Nb<sub>14</sub>PtSn [Cmmm] by r2SCAN meta-GGA → imaginary part of the dielectric constant due to interband transitions at 0.5 eV 141, imaginary part of the dielectric constant due to interband transitions at 0.75 eV 81, imaginary part of the dielectric constant due to interband transitions at 1 eV 56, imaginary part of the dielectric constant due to interband transitions at 1.25 eV 40, imaginary part of the dielectric constant due to interband transitions at 1.5 eV 34, imaginary part of the dielectric constant due to interband transitions at 2 eV 25
Zr<sub>4</sub>InSnN<sub>2</sub> [P-6m2] by r2SCAN meta-GGA → imaginary part of the dielectric constant due to interband transitions at 0.5 eV 60, imaginary part of the dielectric constant due to interband transitions at 0.75 eV 44, imaginary part of the dielectric constant due to interband transitions at 1 eV 34, imaginary part of the dielectric constant due to interband transitions at 1.25 eV 23, imaginary part of the dielectric constant due to interband transitions at 1.5 eV 19, imaginary part of the dielectric constant due to interband transitions at 2 eV 21
SrYMg<sub>6</sub> [Amm2] by r2SCAN meta-GGA → imaginary part of the dielectric constant due to interband transitions at 3 eV 7.3, imaginary part of the dielectric constant due to interband transitions at 5 eV 2.9
HfNiCuAl [P6<sub>3</sub>mc] by r2SCAN meta-GGA → imaginary part of the dielectric constant due to interband transitions at 3 eV 18, imaginary part of the dielectric constant due to interband transitions at 5 eV 9.9
Mg<sub>2</sub>RhAu<sub>6</sub> [C2/m] by r2SCAN meta-GGA → imaginary part of the dielectric constant due to interband transitions at 3 eV 8.6, imaginary part of the dielectric constant due to interband transitions at 5 eV 5.5
MgNi<sub>3</sub>Al<sub>9</sub> [C2/m] by r2SCAN meta-GGA → imaginary part of the dielectric constant due to interband transitions at 0.5 eV 111, imaginary part of the dielectric constant due to interband transitions at 0.75 eV 85, imaginary part of the dielectric constant due to interband transitions at 1 eV 60, imaginary part of the dielectric constant due to interband transitions at 1.25 eV 54, imaginary part of the dielectric constant due to interband transitions at 1.5 eV 41, imaginary part of the dielectric constant due to interband transitions at 2 eV 31
BaPd<sub>2</sub>Bi [Pmmn] by r2SCAN+rVV10 → imaginary part of the dielectric constant due to interband transitions at 3 eV 7.2, imaginary part of the dielectric constant due to interband transitions at 5 eV 7.0
MgRh2In [P4/mmm] by r2SCAN meta-GGA → imaginary part of the dielectric constant due to interband transitions at 3 eV 9.4, imaginary part of the dielectric constant due to interband transitions at 5 eV 6.5
TiRhPd [P6<sub>3</sub>/mmc] by r2SCAN meta-GGA → imaginary part of the dielectric constant due to interband transitions at 0.5 eV 28, imaginary part of the dielectric constant due to interband transitions at 0.75 eV 20, imaginary part of the dielectric constant due to interband transitions at 1 eV 23, imaginary part of the dielectric constant due to interband transitions at 1.25 eV 25, imaginary part of the dielectric constant due to interband transitions at 1.5 eV 29, imaginary part of the dielectric constant due to interband transitions at 2 eV 42
TiFeCoSn [F-43m] by r2SCAN meta-GGA → imaginary part of the dielectric constant due to interband transitions at 3 eV 19, imaginary part of the dielectric constant due to interband transitions at 5 eV 9.9
SrPb<sub>2</sub>Sb<sub>2</sub> [R-3m] by r2SCAN+rVV10 → imaginary part of the dielectric constant due to interband transitions at 3 eV 26, imaginary part of the dielectric constant due to interband transitions at 5 eV 3.2
SrAg<sub>4</sub>Al<sub>4</sub> [I4/m] by r2SCAN meta-GGA → imaginary part of the dielectric constant due to interband transitions at 0.5 eV 15, imaginary part of the dielectric constant due to interband transitions at 0.75 eV 23, imaginary part of the dielectric constant due to interband transitions at 1 eV 35, imaginary part of the dielectric constant due to interband transitions at 1.25 eV 44, imaginary part of the dielectric constant due to interband transitions at 1.5 eV 39, imaginary part of the dielectric constant due to interband transitions at 2 eV 29
Ta5Nb7 [Cmmm] by r2SCAN meta-GGA → imaginary part of the dielectric constant due to interband transitions at 0.5 eV 40, imaginary part of the dielectric constant due to interband transitions at 0.75 eV 13, imaginary part of the dielectric constant due to interband transitions at 1 eV 9.1, imaginary part of the dielectric constant due to interband transitions at 1.25 eV 10, imaginary part of the dielectric constant due to interband transitions at 1.5 eV 10, imaginary part of the dielectric constant due to interband transitions at 2 eV 11
Y<sub>2</sub>Pt<sub>4</sub>InAl<sub>3</sub> [P-4m2] by r2SCAN meta-GGA → imaginary part of the dielectric constant due to interband transitions at 3 eV 8.2, imaginary part of the dielectric constant due to interband transitions at 5 eV 7.8
Ba<sub>4</sub>Au<sub>3</sub>Sn [Pmm2] by r2SCAN meta-GGA → imaginary part of the dielectric constant due to interband transitions at 0.5 eV 40, imaginary part of the dielectric constant due to interband transitions at 0.75 eV 29, imaginary part of the dielectric constant due to interband transitions at 1 eV 22, imaginary part of the dielectric constant due to interband transitions at 1.25 eV 17, imaginary part of the dielectric constant due to interband transitions at 1.5 eV 15, imaginary part of the dielectric constant due to interband transitions at 2 eV 9.0
Ba<sub>2</sub>Au<sub>7</sub>In [P-4m2] by r2SCAN meta-GGA → imaginary part of the dielectric constant due to interband transitions at 3 eV 7.2, imaginary part of the dielectric constant due to interband transitions at 5 eV 5.6